Simulation summary

crystal & symmetry & system & method & remark & result \\
\hline
LaYRu2Co2B4 & C222 & +1.5% uniaxial strain along [100], other dimensions held & DFT-r2SCAN & - & density of electronic states g(E) within roughly 0.2 eV on either side of the Fermi level 0.235 states/eV per atom; energy relative to the unstrained structure 3.138 meV per atom; uniaxial normal stress (compression negative) 4.824 GPa \\
ScPS & P4/nmm & - & vdW-DF3-opt2 & - & E_f -1.57 eV atom⁻¹ \\
Au3HgY2Mg2 & I4mm & - & DFT (LDA) & - & V/N 19.8 Å3/atom \\
BiAgBaSeS2 & Pm & - & SCAN+rVV10 & doubtful: it includes the strain energy of another functional's geometry & ΔH_mix relative to BaAgBiSe3 (P21/m) and BaAgBiS3 (P21/m) 12.32 meV per atom \\
4H-stannic sulfide & - & -3.6% uniaxial strain along [11-20], other dimensions held & PET-OMat-S+D3(BJ) (machine-learned potential) & - & energy relative to the unstrained structure 12.92 meV per atom; uniaxial normal stress (compression negative) -5.279 GPa \\
Cu4IrNb & F-43m & - & MACE-MPA-0 (machine-learned potential) & - & longitudinal sound velocity v_l (polycrystalline) 5.505 km s⁻¹; S-wave velocity of the polycrystalline material 2.780 km s⁻¹; Debye temperature Θ_D from the average sound velocity 396.0 K \\
LaNiGe2Sn & I4mm & - & DFT-PBEsol & - & elastic constant C33 146.7 GPa; elastic constant C44 35.05 GPa; Poisson's ratio (Voigt–Reuss–Hill average) 0.324; longitudinal sound velocity v_l (polycrystalline) 4.314 km s⁻¹; S-wave velocity of the polycrystalline material 2.201 km s⁻¹; Debye temperature Θ_D from the average sound velocity 270.3 K \\
Ba3SrS4 & P4/mmm & - & PET-OMat-S (machine-learned potential) & - & Voigt–Reuss–Hill shear modulus 25.48 GPa; VRH-averaged elastic modulus E 63.62 GPa; elastic constant C11 74.27 GPa; elastic constant C12 35.44 GPa; elastic constant C13 16.86 GPa; elastic constant C33 92.34 GPa \\
Ta2BaAs2O11 & R-3m & +2.4% biaxial strain in the (11-20) plane, other dimensions held & CAM-B3LYP & - & theoretical minimum direct energy gap 7.452 eV \\
LiZr3 & P63/mmc & - & PET-OMAD-S (machine-learned potential) & - & wavenumber of the lowest-lying optical phonon at the Brillouin zone centre (negative if imaginary) 64.50 cm^-1 \\
Al8LaSc3 & P3m1 & - & MACE-MPA-0 (machine-learned potential) & - & Voigt–Reuss–Hill shear modulus 53.46 GPa; VRH-averaged elastic modulus E 132.3 GPa; elastic constant C11 159.3 GPa; elastic constant C12 45.53 GPa; elastic constant C13 53.12 GPa; elastic constant C33 135.1 GPa \\
PdRbCsH4 & P-4n2 & - & DFT-r2SCAN & - & ρ_calc 3.402 g/cm³; mean nearest-neighbour (NN) spacing 2.056 Å; lattice constant a 6.055 Å; c 8.756 Å; avg. distance from Cs to its 8 NNs 3.088 Å; avg. distance from Rb to its 8 NNs 3.088 Å \\
CuNb5 & Cmmm & - & r2SCAN+rVV10 & - & theoretical energy gap 0.00 eV \\
Ba2ZrMnO6 & Fm-3m & - & PBEsol+U & not the ground state & net magnetic moment μ 0.30 Bohr magnetons per atom \\
InPt2Mg & I4/mmm & +3% biaxial strain in the (001) plane, other dimensions held & optB88-vdW & - & density of electronic states g(E) within roughly 0.2 eV on either side of the Fermi level 0.475 states/eV per atom; mean Fermi velocity ⟨v_F⟩ 6.562 10⁵ m/s; energy relative to the unstrained structure 25.90 meV per atom; direction-averaged in-plane stress σ_ip (positive for tension) 7.079 GPa \\
WKCs2F6 & Fm-3m & - & DFT-r2SCAN & - & wavenumber of the lowest-lying optical phonon at the Brillouin zone centre (negative if imaginary) -43.00 cm^-1 \\